Q: What does HSE06 (partly with r2SCAN force constants) + T-matrix give for a Ca-on-C substitution (CaC) in 4H-SiC (P63mc) (4H structure, Ca displaced from the hexagonal carbon site on relaxation, defect charge +2) (remark: not checked against measurements; the defect's scattering is probably a little low; a charged defect's resonance can depend on the cell's size; rough, as its electronic state depends on the k-points)?
A: The lowest phonon scattering resonance frequency (sharp or broad) from phase-shift analysis is 3.9 THz.

Task: estimate the PBEsol (partly with r2SCAN force constants) + T-matrix result for a C-on-Te substitution (CTe) in cubic ZnTe (in the q = -2 charge state) (remark: not checked against measurements; the defect's scattering is probably a little low; a charged defect's resonance can depend on the cell's size).
Answer: lowest phonon scattering resonance frequency (sharp or broad) from phase-shift analysis 2.3 THz

Q: What does HSE06 (partly with r2SCAN force constants) + T-matrix give for a Nb-on-Ga substitution (NbGa) in monoclinic Ga2O3 (octahedrally coordinated Ga site, q = +2) (remark: not checked against measurements; the defect's scattering is probably a little low; a charged defect's resonance can depend on the cell's size)?
A: The lowest phonon scattering resonance frequency (sharp or broad) from phase-shift analysis is 2.7 THz.

Q: What does HSE06 (partly with r2SCAN force constants) + T-matrix give for Mo in an interstitial position (Mo_i) in zinc-blende GaAs (electrically neutral) (remark: not checked against measurements; from a small supercell, whose images affect the defect strongly)?
A: The lowest phonon scattering resonance frequency (sharp or broad) from phase-shift analysis is 3.7 THz.

Q: What does r2SCAN + T-matrix give for interstitial O in zinc-blende GeSi (F-43m) (ordered model, neutral) (remark: not checked against measurements; the real, disordered material conducts heat much less well; rough, as an atom is too loosely held to be harmonic)?
A: The lowest phonon scattering resonance frequency (sharp or broad) from phase-shift analysis is 1.1 THz.

Task: estimate the r2SCAN + T-matrix result for a Cl-on-N substitution (ClN) in w-AlN (in the q = +2 charge state) (remark: not checked against measurements; the defect's scattering is probably a little low; a charged defect's resonance can depend on the cell's size).
Answer: lowest phonon scattering resonance frequency (sharp or broad) from phase-shift analysis 5.0 THz

Task: estimate the r2SCAN + T-matrix result for a Li-on-Si substitution (LiSi) in β-Si3N4 (in the q = -3 charge state) (remark: not checked against measurements; the defect's scattering is probably a little low; a charged defect's resonance can depend on the cell's size; this method makes the pure crystal's conductivity far too high).
Answer: lowest phonon scattering resonance frequency (sharp or broad) from phase-shift analysis 6.9 THz

Q: What does HSE06 (partly with r2SCAN force constants) + T-matrix give for Ni in an interstitial position (Ni_i) in cubic AlP (electrically neutral) (remark: not checked against measurements; rough, as an atom is too loosely held to be harmonic)?
A: The lowest phonon scattering resonance frequency (sharp or broad) from phase-shift analysis is 1.3 THz.

Q: What does PBEsol (partly with r2SCAN force constants) + T-matrix give for an In-on-B substitution (InB) in cubic BN (electrically neutral) (remark: not checked against measurements; from a small supercell, whose images affect the defect strongly)?
A: The lowest phonon scattering resonance frequency (sharp or broad) from phase-shift analysis is 5.2 THz.

Q: What does r2SCAN + T-matrix give for a Sc-on-In substitution (ScIn) in zinc-blende InAs (F-43m) (electrically neutral) (remark: not checked against measurements; the host's gap nearly or wholly closes in this functional)?
A: The lowest phonon scattering resonance frequency (sharp or broad) from phase-shift analysis is 2.3 THz.

Task: estimate the r2SCAN + T-matrix result for N in an interstitial position (N_i) in diamond cubic Si (Fd-3m) (in the q = -1 charge state) (remark: not checked against measurements; rough, as an atom is too loosely held to be harmonic; its structure depends on the supercell's size).
Answer: lowest phonon scattering resonance frequency (sharp or broad) from phase-shift analysis 1.2 THz

Q: What does PBEsol (partly with r2SCAN force constants) + T-matrix give for a Si-on-Al substitution (SiAl) in corundum (Al2O3) (in the q = -1 charge state) (remark: not checked against measurements; the defect's scattering is probably a little low; a charged defect's resonance can depend on the cell's size; rough, as a distortion around the defect is nearly unstable)?
A: The lowest phonon scattering resonance frequency (sharp or broad) from phase-shift analysis is 2.3 THz.

Task: estimate the PBEsol (partly with r2SCAN force constants) + T-matrix result for a substitutional Pt dopant (PtC) in cubic diamond (C) (charge state -1, 3 unpaired electrons) (remark: not checked against measurements; leaves out scattering by the defect's spin or reorientation; from a small supercell, whose images affect the defect strongly).
Answer: lowest phonon scattering resonance frequency (sharp or broad) from phase-shift analysis 4.5 THz

Task: estimate the PBEsol (partly with r2SCAN force constants) + T-matrix result for a Mg-on-Be substitution (MgBe) in bromellite (BeO) (electrically neutral) (remark: not checked against measurements).
Answer: lowest phonon scattering resonance frequency (sharp or broad) from phase-shift analysis 6.5 THz